Simulation summary

AgAlSe2 (P-4m2) (-1.2% biaxial strain in the (001) plane) was studied in DFT (LDA), where its energy difference ΔE with respect to the unstrained lattice equals 1.336 meV/atom and its mean in-plane normal stress in the tension-positive convention equals -0.757 GPa.

Within DFT-PBEsol, RbLiCl2 (P4/nmm) (+0.8% uniaxial strain along [001]) is found to have an energy difference ΔE with respect to the unstrained lattice of 0.121 meV/atom and a uniaxial stress σ (positive in tension) of 0.297 GPa.

Within MACE-MPA-0 (machine-learned potential), ordered Sn0.5Si0.5O2 (Cmmm) (+3% biaxial strain in (010), no Poisson relaxation) is found to have an energy difference ΔE with respect to the unstrained lattice of 36.52 meV/atom and a mean in-plane normal stress in the tension-positive convention of 17.62 GPa.

Within DFT-r2SCAN, In6PSb5 (C222) ([100]–[010] shear strain: +2.25%) is found to have an energy difference ΔE with respect to the unstrained lattice of 1.637 meV/atom and a σ_shear of 0.693 GPa.

LiIO3 (P63) (+1.6% biaxial strain in the (0001) plane) was studied in DFT-r2SCAN, where its energy difference ΔE with respect to the unstrained lattice equals 2.502 meV/atom and its mean in-plane normal stress in the tension-positive convention equals 1.828 GPa.

NbCoMo4 (Cmm2) (+0.8% isotropic strain within the (001) plane) was studied in PET-MAD-S 1.6 (machine-learned potential), where its energy difference ΔE with respect to the unstrained lattice equals 1.887 meV/atom and its mean in-plane normal stress in the tension-positive convention equals 2.469 GPa.

graphite (carbon) (P63/mmc) (uniaxial [1-100] strain of +1%) was studied in rVV10, where its energy difference ΔE with respect to the unstrained lattice equals 2.514 meV/atom and its uniaxial stress σ (positive in tension) equals 10.01 GPa.

Within rigid-ion Morse (force field), gadolinium disilicate (C2/m) (-0.75% isotropic strain within the (100) plane) is found to have an energy difference ΔE with respect to the unstrained lattice of 0.928 meV/atom and a mean in-plane normal stress in the tension-positive convention of -1.479 GPa.

ordered NbAs0.25P0.75 (Pmm2) (-4.5% isotropic strain within the (001) plane) was studied in PET-MAD-S 1.6 (machine-learned potential), where its energy difference ΔE with respect to the unstrained lattice equals 70.45 meV/atom and its mean in-plane normal stress in the tension-positive convention equals -16.45 GPa.

Within DFT (LDA), Na3WO3F3 (R3) (uniaxial [0001] strain of +2.4%) is found to have an energy difference ΔE with respect to the unstrained lattice of 1.054 meV/atom and a uniaxial stress σ (positive in tension) of 1.345 GPa.

Within DFT-PBEsol, Zn2SiO4-III (Pnma) (+1% biaxial strain in the (010) plane) is found to have an energy difference ΔE with respect to the unstrained lattice of 0.966 meV/atom and a mean in-plane normal stress in the tension-positive convention of 1.242 GPa.

ordered Sn0.25Si0.375Ge0.375 (Pm) (uniaxial [001] strain of +2%) was studied in BEEF-vdW, where its energy difference ΔE with respect to the unstrained lattice equals 3.327 meV/atom and its uniaxial stress σ (positive in tension) equals 2.156 GPa.